{"formula": "tetragonal MgHgTe2", "sg": "I-42d", "xc": "r²SCAN+rVV10", "shear elastic modulus [GPa]": 13.0, "modulus of elasticity [GPa]": 35.2, "Poisson's ratio": 0.36, "calculated density [g/cm^3]": 5.86, "incompressibility K [GPa]": 40.5, "A^U": 1.1}
{"formula": "rhombohedral Y3MgRh8", "sg": "R3m", "xc": "r²SCAN", "shear elastic modulus [GPa]": 66.3, "modulus of elasticity [GPa]": 176, "Poisson's ratio": 0.32, "calculated density [g/cm^3]": 8.97, "incompressibility K [GPa]": 166, "A^U": 0.29}